Calculated properties

Calculations on half-Heusler NiZnSb with r²SCAN + spin-orbit coupling (remark: not checked against measurements) yield a Fermi surface area summed over both spins of 30.5 Å⁻², a mean Fermi velocity of 9.02 ×10⁵ m/s and a density of states at the Fermi level of 0.363 states/(eV atom).
Calculations on NiAs-type IrSn with r²SCAN (VASP) (remark: not checked against measurements) yield a Fermi surface area summed over both spins of 27.2 Å⁻², a mean Fermi velocity of 9.46 ×10⁵ m/s and a density of states at the Fermi level of 0.367 states/(eV atom).
Calculations on LuNi2Si2 (I4/mmm) with RPBE (remark: not checked against measurements) yield a Fermi surface area summed over both spins of 30.6 Å⁻², a mean Fermi velocity of 5.03 ×10⁵ m/s and a density of states at the Fermi level of 0.680 states/(eV atom).
Calculations on Heusler Rh₂CuSn (Fm3̄m) with r²SCAN + spin-orbit coupling (remark: not checked against measurements) yield a Fermi surface area summed over both spins of 22.5 Å⁻², a mean Fermi velocity of 7.07 ×10⁵ m/s and a density of states at the Fermi level of 0.401 states/(eV atom).
With TASK, we obtain for Heusler LiNi₂Sn (remark: not checked against measurements; the lattice has imaginary phonons at 295 K in one or more functionals) a Fermi surface area summed over both spins of 41.7 Å⁻², a mean Fermi velocity of 6.65 ×10⁵ m/s and a density of states at the Fermi level of 0.541 states/(eV atom).
With r²SCAN + spin-orbit coupling, we obtain for TaPd2 (Immm) (remark: not checked against measurements) a Fermi surface area summed over both spins of 31.5 Å⁻², a mean Fermi velocity of 5.91 ×10⁵ m/s and a density of states at the Fermi level of 0.573 states/(eV atom).
Calculations on Heusler Cu₂ZrAl with r²SCAN + spin-orbit coupling (remark: not checked against measurements) yield a Fermi surface area summed over both spins of 24.8 Å⁻², a mean Fermi velocity of 7.54 ×10⁵ m/s and a density of states at the Fermi level of 0.306 states/(eV atom).
Calculations on L12-ordered CuAu₃ with r²SCAN + spin-orbit coupling (remark: not checked against measurements) yield a Fermi surface area summed over both spins of 27.7 Å⁻², a mean Fermi velocity of 10.7 ×10⁵ m/s and a density of states at the Fermi level of 0.294 states/(eV atom).
With TASK, we obtain for AuCu3-type YIn3 (Pm-3m) (remark: not checked against measurements) a Fermi surface area summed over both spins of 27.5 Å⁻², a mean Fermi velocity of 10.6 ×10⁵ m/s and a density of states at the Fermi level of 0.456 states/(eV atom).
With DFT-PBEsol, we obtain for NbS (P6̄m2) (remark: not checked against measurements) a Fermi surface area summed over both spins of 38.5 Å⁻², a mean Fermi velocity of 6.31 ×10⁵ m/s and a density of states at the Fermi level of 0.627 states/(eV atom).
With DFT-PBEsol, we obtain for B2 ScAg (remark: not checked against measurements) a Fermi surface area summed over both spins of 30.3 Å⁻², a mean Fermi velocity of 5.24 ×10⁵ m/s and a density of states at the Fermi level of 0.743 states/(eV atom).
With DFT-r2SCAN, we obtain for CrB-type TaB (remark: not checked against measurements) a Fermi surface area summed over both spins of 21.1 Å⁻², a mean Fermi velocity of 7.85 ×10⁵ m/s and a density of states at the Fermi level of 0.198 states/(eV atom).
With DFT-PBEsol, we obtain for LiPd₂Sn (Fm3̄m) (remark: not checked against measurements; the lattice has imaginary phonons at 295 K in one or more functionals) a Fermi surface area summed over both spins of 37.4 Å⁻², a mean Fermi velocity of 9.27 ×10⁵ m/s and a density of states at the Fermi level of 0.392 states/(eV atom).
With RPBE, we obtain for RhBe (Pm-3m) (remark: not checked against measurements) a Fermi surface area summed over both spins of 55.5 Å⁻², a mean Fermi velocity of 7.86 ×10⁵ m/s and a density of states at the Fermi level of 0.729 states/(eV atom).
Calculations on Cu2TiAl (Fm-3m) with DFT-r2SCAN (remark: not checked against measurements) yield a Fermi surface area summed over both spins of 26.6 Å⁻², a mean Fermi velocity of 5.52 ×10⁵ m/s and a density of states at the Fermi level of 0.401 states/(eV atom).
With RPBE, we obtain for D022 TaPd₃ (I4/mmm) (remark: not checked against measurements) a Fermi surface area summed over both spins of 19.9 Å⁻², a mean Fermi velocity of 5.86 ×10⁵ m/s and a density of states at the Fermi level of 0.366 states/(eV atom).
Calculations on Hf₂PbC MAX phase with r²SCAN + spin-orbit coupling (remark: not checked against measurements) yield a Fermi surface area summed over both spins of 21.5 Å⁻², a mean Fermi velocity of 7.16 ×10⁵ m/s and a density of states at the Fermi level of 0.371 states/(eV atom).
Calculations on fcc Ag with r²SCAN + spin-orbit coupling (remark: not checked against measurements) yield a Fermi surface area summed over both spins of 35.9 Å⁻², a mean Fermi velocity of 15.1 ×10⁵ m/s and a density of states at the Fermi level of 0.259 states/(eV atom).
Calculations on Heusler Pd₂HfAl with r²SCAN + spin-orbit coupling (remark: not checked against measurements; the lattice has imaginary phonons at 295 K in one or more functionals) yield a Fermi surface area summed over both spins of 26.4 Å⁻², a mean Fermi velocity of 5.33 ×10⁵ m/s and a density of states at the Fermi level of 0.540 states/(eV atom).
With LAK, we obtain for YNi2Si2 (I4/mmm) (remark: not checked against measurements) a Fermi surface area summed over both spins of 29.3 Å⁻², a mean Fermi velocity of 5.33 ×10⁵ m/s and a density of states at the Fermi level of 0.635 states/(eV atom).
With DFT-PBEsol, we obtain for hcp Ru (P63/mmc) (remark: not checked against measurements) a Fermi surface area summed over both spins of 66.8 Å⁻², a mean Fermi velocity of 7.44 ×10⁵ m/s and a density of states at the Fermi level of 0.779 states/(eV atom).
With DFT-PBEsol, we obtain for Li₅Ni₃N₃ (P6̄2m) (remark: not checked against measurements) a Fermi surface area summed over both spins of 26.9 Å⁻², a mean Fermi velocity of 5.86 ×10⁵ m/s and a density of states at the Fermi level of 0.318 states/(eV atom).
Calculations on L12 ScGa3 (Pm-3m) with RPBE (remark: not checked against measurements) yield a Fermi surface area summed over both spins of 33.4 Å⁻², a mean Fermi velocity of 8.83 ×10⁵ m/s and a density of states at the Fermi level of 0.494 states/(eV atom).
With LAK, we obtain for SrNi₃Ge₂ (P6₃/mmc) (remark: not checked against measurements) a Fermi surface area summed over both spins of 23.2 Å⁻², a mean Fermi velocity of 6.31 ×10⁵ m/s and a density of states at the Fermi level of 0.441 states/(eV atom).